{"formula": "clean anatase-TiO₂(101) slab", "case": "F atom (bonded to H, and to Ti of the surface; donating an H bond to O) of intact adsorbed HF, θ = 0.86 nm⁻²", "xc": "r²SCAN+rVV10", "F–H bond length [Å]": 0.95, "adsorbate–substrate bond distance d(F–Ti) [Å]": 2.38, "H-to-acceptor separation in the H bond donated to oxygen [Å]": 1.85, "vertical offset Δz from the highest non-H atom of the pre-adsorption surface [Å]": 1.1}